Calculated properties

* rhombohedral Ge4S3Se (R-3m): PET-MAD-S 1.6 (machine-learned potential) Hill shear modulus 36.18 GPa, Hill-averaged Young's modulus 89.56 GPa, elastic stiffness constant C11 102.6 GPa, elastic stiffness constant C12 26.16 GPa, elastic stiffness constant C13 41.82 GPa, elastic stiffness constant C33 87.18 GPa